## diamond cubic Si, Zn_Si–In_Si center, charge 0, spin 1/2, about Cs symmetry, nucleus: Si with 4 Si at 2.35 to 2.36 Å, 3.78 Å from the atom with the most spin, mean of 2 alike
DFT-HSE06 results
remark: the cell is far too small for this state; the isotropic part lacks core polarization
principal ²⁹Si hyperfine value (smallest in size): -0.75 MHz
principal ²⁹Si hyperfine value (middle in size): -0.78 MHz
principal ²⁹Si hyperfine value (largest in size): -7.18 MHz

## 4H-SiC (P63mc), interstitial Fe, 4H polytype, charge 0, spin 1, about C3v symmetry, nucleus: Si with 4 C at 1.84 to 1.88 Å, 3.67 Å from the atom with the most spin
DFT-HSE06 results
remark: the isotropic part lacks core polarization
principal ²⁹Si hyperfine value (smallest in size): 7.79 MHz
principal ²⁹Si hyperfine value (middle in size): 8.04 MHz
principal ²⁹Si hyperfine value (largest in size): 8.04 MHz